When PbCsBr2Cl (#123) is calculated with PET-OMAD-S (machine-learned potential) (remark: doubtful: the cell and its end members may not have kept one structure), the energy of mixing from CsPbCl3 and CsPbBr3 in the Pm-3m structure is 1.228 meV/atom.